Calculated properties

Calculations on NpTh2Si2 (space group P4/mbm, tetragonal) with r2SCAN yield a magnetic moment of 0.00 μB/atom.
With PBE, we obtain for VCuO3 (space group Im-3, cubic) a magnetic moment of 0.00 μB/atom.
With r2SCAN+rVV10, we obtain for HgTl2Te2 (space group I-42d, tetragonal) a magnetic moment of 0.00 μB/atom.
Calculations on Al4Rh7Ti2 (space group R-3m, rhombohedral) with r2SCAN yield a magnetic moment of 0.00 μB/atom.